r2SCAN+rVV10 run on Rb2Tl2In (Fmm2, orthorhombic) finished: V/N = 38.0 Å^3/atom